Simulation summary

| crystal | symmetry | functional | result |
|---|---|---|---|
| lanthanum ruthenium iridium boride (LaRuIrB₂) | I-4m2, No. 119 | r2SCAN meta-GGA | single-crystal elastic constant C11 332 GPa; single-crystal elastic constant C12 108 GPa; single-crystal elastic constant C13 54.6 GPa; single-crystal elastic constant C33 181 GPa; single-crystal elastic constant C44 39.1 GPa; single-crystal elastic constant C66 155 GPa |
| potassium cerium telluride (KCeTe₂) | R-3m, No. 166 | r2SCAN+rVV10 | single-crystal elastic constant C11 56.8 GPa; single-crystal elastic constant C12 15.8 GPa; single-crystal elastic constant C13 19.0 GPa; single-crystal elastic constant C33 40.7 GPa; single-crystal elastic constant C44 20.4 GPa; single-crystal elastic constant C14 8.7 GPa |
| Ca2Rh3PdAs4 | P-4m2 | r2SCAN meta-GGA | single-crystal elastic constant C11 154 GPa; single-crystal elastic constant C12 86.6 GPa; single-crystal elastic constant C13 112 GPa; single-crystal elastic constant C33 161 GPa; single-crystal elastic constant C44 35.2 GPa; single-crystal elastic constant C66 5.9 GPa |
| strontium iron fluoride (SrFeF₄) | C2/c, No. 15 | r2SCAN+U | single-crystal elastic constant C11 112 GPa; single-crystal elastic constant C12 52.7 GPa; single-crystal elastic constant C13 61.0 GPa; single-crystal elastic constant C22 100 GPa; single-crystal elastic constant C23 57.8 GPa; single-crystal elastic constant C33 122 GPa |
| Ti7Mn2 | C2/m | r2SCAN meta-GGA | single-crystal elastic constant C11 232 GPa; single-crystal elastic constant C12 81.2 GPa; single-crystal elastic constant C13 91.7 GPa; single-crystal elastic constant C22 275 GPa; single-crystal elastic constant C23 79.7 GPa; single-crystal elastic constant C33 224 GPa |
| hafnium ruthenium germanide (Hf₄Ru₇Ge₆) | Im-3m, No. 229 | r2SCAN meta-GGA | single-crystal elastic constant C11 375 GPa; single-crystal elastic constant C12 127 GPa; single-crystal elastic constant C44 117 GPa |
| Zr-Nb-Ga compound Zr₄NbGa₃ | I4/mcm, No. 140 | r2SCAN meta-GGA | single-crystal elastic constant C11 224 GPa; single-crystal elastic constant C12 84.1 GPa; single-crystal elastic constant C13 78.0 GPa; single-crystal elastic constant C33 183 GPa; single-crystal elastic constant C44 37.5 GPa; single-crystal elastic constant C66 89.3 GPa |
| niobium telluride (Nb₇Te₁₂) | C2/m, No. 12 | r2SCAN+rVV10 | single-crystal elastic constant C46 -0.1 GPa |